First-principles data

| compound | space group | case | method | remark | result |
|---|---|---|---|---|---|
| F_i in a-In-Ga-Zn-O (In:Ga:Zn = 2:2:1) | - | site-averaged | HSE06 (relaxed in HSE06) | a learned potential made the glass; not checked against measurements; a lower hop is often missed; one hop doesn't show how mobile it is | lowest energy barrier for one F jump between sites at charge state -1 0.85 eV |
| amorphous InGaZnO$_{4}$ surface with 6.9 OH groups per nm² | - | band of the bend of OH bonded to Ga and In (mixed with the torsion of OH bonded to Si; bend of OH bonded to two Zn; the 3rd highest in wavenumber of 5 such; 2 modes per cell) at the reacting site after the step O-SiH2(NEt2)* + H2O → O-SiH2(OH)* + HNEt2 (earlier: SiH2(NEt2)2 binds at O-H and loses NEt2 as HNEt2), in-plane cell area of 1.2 nm² | r2SCAN+rVV10 | one small patch, and a learned potential made the glass; the product may have lower forms | contrib. of named motion to band 29 % |
| atomic F on the Ni-terminated δ-Ni2Si(100) surface | - | axis order b < a < c, 1.9 nm⁻² of F, ground-state site | RPBE on rescaled rev-vdW-DF2 geometries | the same calculation in rev-vdW-DF2 missed its lab check on pure metals; the clean slab may be magnetic | adsorption energy of F referenced to gaseous HF minus ½ H$_{2}$, negative if exothermic -0.66 eV |
| hydroxylated monoclinic HfO2(001), with 7.6 bridging OH per nm² | - | reaction O-H* + O-SiH3* → (O)2SiH2* + H2 (later ligand exchange; following O-H* + SiH3(NiPr2) → O-SiH3* + HNiPr2; the grafted Si is bonded to one O of the surface), 1.06 nm² cell | RPBE//r2SCAN+rVV10 | not checked against measurements | ΔE (reaction, separated products, best site found) -0.60 eV |
| gas-phase silylation Cu(P(CH3)3)(acac) + Si2H6 → Cu(P(CH3)3)(SiH3) + SiH3OC(CH3)(CHC(CH3)(O)) | - | acac: acetylacetonate | r2SCAN-D4//ωB97X-D3(BJ) | not checked against measurements | activation enthalpy at 298 K relative to the separated reactants on the singlet surface 61.2 kJ mol⁻¹ |
| CH$_{3}$CHCH$_{2}$* → CH$_{3}$CCH$_{2}$* + H* on Al/Cu-terminated η2-CuAl(001) (axes b < c < a) | - | - | harmonic transition-state theory on rev-vdW-DF2 | this method missed its lab check on barriers | log10 of the forward rate constant in s⁻¹ at 200 °C 1.6; log10 of the forward rate constant in s⁻¹ at 300 °C 3.7; log10 of the forward rate constant in s⁻¹ at 400 °C 5.1; log10 of the reverse reaction rate per site in s⁻¹ at unit coverages and 300 °C 8.2; log10 of the probability of reaction per surface impingement from the gas at 300 °C -3.1 |
| amorphous Ga-Zn oxide (Ga:Zn = 1:1) | - | O atom (neighbours Ga at 1.88 Å (which has 4 O), Ga at 1.92 Å (4 O), Ga at 1.98 Å (4 O); 1.92 Å from the defect) at an O vacancy (charge +2; the missing O was bonded to 2 Ga and 2 Zn; nearest metals Ga at 1.8 Å, Ga at 2.4 Å, Zn at 2.5 Å, Zn at 2.8 Å and Zn at 2.8 Å), 1 eV broadening, energy scale calibrated to ZnO's measured peak | r2SCAN with half a core hole | such values missed their lab check; a learned potential made the glass; includes a lasting rearrangement of the glass | O K-edge absorption onset at a cross section of 0.25 Mb 532.54 eV; O K-edge absorption centroid position in the 528–548 eV window 538.83 eV; 1st peak energy in O K-XANES (of 2 peaks) 535.6 eV; energy of the 2nd of 2 peaks in the O K-edge XANES 541.3 eV |
| distorted cubic TaN(100) without adsorbates | - | O atom (bonded to H and C, and to Ta of the surface) of intact adsorbed EtCOOH, adsorbate coverage of 0.65 per nm² | RPBE ΔSCF on r2SCAN+rVV10 geometries | not checked against measurements; the thin slab distorts; the surface is metastable, as it has a lower form; the slab is probably too thin, so it may be 0.4 eV off; at best metastable, as a reacted form is lower | core-level O 1s binding-energy shift (relative to O bonded to H and C in gaseous EtCOOH, after adding the adsorbate-free surface's work function) -3.09 eV |
| non-crystalline Ga$_{2}$O$_{3}$ | - | O atom (bonded to 3 Ga at 1.82 to 1.91 Å), no defects, quench #6 | r2SCAN with semicore states | such values missed their lab check; a learned potential made the glass | C_Q(¹⁷O) 5.45 MHz |
| a shorted capacitor of polar (Pca21) ZrO2 (001) between Mo(110) electrodes | - | 8 cation planes thick, bcc Mo strained to fit the film, abrupt single-domain model, polarization counted from cubic fluorite, with 1/2 O added for each outermost cation at its top interface, polarized away from the top interface, planes counted from the interface that the polarization points away from | r2SCAN+rVV10 | not checked against measurements | out-of-plane polar offset Δz(cation–anion) at cation plane 7 0.30 Å |
| O vacancy with added H near the interface of amorphous Al$_{2}$O$_{3}$ on SnO(001) | - | 2.7 Å from interface 1 on the SnO side | HSE06+D3(BJ) | one site in one model; includes a wider rearrangement of the stack; the passivant doesn't stay bonded at the defect; an unsure charge correction; its depth differs with its charge; not checked against measurements | energy of reaction for passivation, with the atomic chemical potential fixed by H$_{2}$ molecules and E$_{F}$ at the centre of the SnO band gap (negative if energy is released) -0.82 eV |
| rock-salt MgO with 2 Sc on Mg sites and 1 Mg vacancy in a 16-formula-unit supercell | - | most stable configuration found, relaxed to zero stress, Fmm2 symmetry | r2SCAN+rVV10 | not checked against measurements | effective coordination number (ECoN) of Sc 5.9; greatest distance of any Sc atom from its ideal site 0.12 Å; greatest distance of any O atom from its ideal site 0.12 Å |
| wurtzite gallium(III) nitride | P6$_{3}$mc, hexagonal | interstitial As, defects of charge +3 at 1×10²⁰ cm⁻³, no scattering by free electrons or holes, mean over crystal directions | r2SCAN + T-matrix and Boltzmann transport | this method missed its lab check on dopants that give free carriers; the defect's scattering is probably a little low | 300 K lattice thermal conductivity with phonon MFPs boundary-limited to 20 nm 12.9 W/(m K); 300 K lattice thermal conductivity with phonon MFPs boundary-limited to 100 nm 23.5 W/(m K); 300 K lattice thermal conductivity with phonon MFPs boundary-limited to 1000 nm 37.4 W/(m K) |
| fourth intermediate in the aqueous cleavage of the Si-N bond of Si(NH2)F2-NHSiH3 (a cluster model of silicon nitride) by H2PO4⁻ | - | 3 further explicit waters, etchant at 1 mol/L, associative path; at this point: adduct | B3LYP-D4/C-PCM | - | Si–N distance to the leaving group 1.953 Å |
| an O vacancy near the interface of amorphous La2O3 on amorphous SiO2 | - | 2.4 Å into the amorphous La2O3 from interface 1, total charge 0, reaction: the O vacancy + H2 → 2 H on its cations | HSE | one path at one site in one model; a lower spin state wasn't relaxed; not checked against measurements | final-state energy relative to the isolated neutral site and gas-phase H$_{2}$ -1.48 eV |
| HfZrO$_{4}$ (HZO) | Pc, monoclinic | Y–Y defect pair (Y$_{Hf}$–Y$_{Zr}$), polar orthorhombic phase, Hf and Zr in alternate (001) planes, charge -1, spin 1/2, about C1 symmetry, nucleus: O with 1 Hf at 2.06 Å, 1 Zr at 2.11 Å and 2 Y at 2.20 to 2.98 Å, 2.66 Å from the atom with the most spin | HSE | this charge is never the stable one | local p-channel spin population (PAW-sphere projection) 0.049 electrons |